compound; symmetry; system; theory; result
LaTh3Al8; Pmmn; -; r²SCAN; "density 6.11 g/cm³; energy above competing phases 24 meV/atom; cohesive energy 4.69 eV/atom; states at Fermi level 0.27 per eV per atom"
MgFe₂Ir₂ intermetallic; P4/nmm; (001) facet; r²SCAN; surface energy 0.58 J/m2
LiAgAu₂Ti₂O₆; Cmcm; -; HSE06; calculated band gap 1.96 eV
lithium titanium boride Li₅Ti₁₀B₂₄; P6/mmm; -; r²SCAN; bulk modulus 83 GPa